First-principles data

At the LDA on r2SCAN+rVV10 geometries level, ferroelectric t-PbZr0.5Ti0.5O3(001) (P4mm) between (001)-oriented iridium plates with no voltage across them (16 cation planes thick, ending in (Zr,Ti)O2 below and PbO above, ordered alloy, fcc Ir strained to fit the film, abrupt single-domain model, polarized away from the top interface) (remark: not checked against measurements; a band edge is near the Fermi level in r2SCAN+rVV10, so carriers may spill into the film) shows an out-of-plane electric field in the film (negative if it opposes the polarization) of -3.7 MV/cm.

At the DFT (r2SCAN) level, titanium at the indium position in cubic InAl3P4 (P-43m, no. 215) (ordered alloy) shows a distance from the Ti atom to its nearest neighbour, P (charge +1) of 2.41 Å, a displacement of the Ti atom from the lattice site (charge +1) of 0.01 Å, a distance from the Ti atom to its nearest neighbour, P (charge 0) of 2.45 Å, a displacement of the Ti atom from the lattice site (charge 0) of 0.01 Å, a distance from the Ti atom to its nearest neighbour, P (charge -1) of 2.48 Å and a displacement of the Ti atom from the lattice site (charge -1) of 0.00 Å.

At the DFT (r2SCAN) level, a Ga atom (bonded to 5 O; 3.65 Å from the defect) at an O vacancy (charge +2; the missing O was bonded to 2 Ga; nearest metals Ga at 1.9 Å, Ga at 2.7 Å, Ga at 2.8 Å, In at 2.8 Å and Ga at 3.1 Å) in indium gallium oxide (amorphous, 1 In per 2 Ga) (remark: not checked against measurements; a learned potential made the glass; without the cell's charged background, about 0.2 eV higher per unit of positive charge; with the core hole its sign may differ) shows an initial-state Ga 1s binding-energy shift (relative to its element's mean in the defect-free film) of 0.00 eV and an initial-state Ga 1s binding-energy shift (relative to the same atom without the defect) of -0.02 eV.

At the RPBE//r2SCAN+rVV10 level, the removal of one surface atom as AuF3(g) on F-covered Au(111) at a coverage of 13.7 F atoms/nm², starting from the clean surface (in-plane supercell area: 0.87 nm2) (remark: not checked against measurements; a rebuilt layer, which a real surface needn't reach; an upper bound) shows a removal energy (at the easiest site found, with any ligands taken from the surface) of 1.25 eV.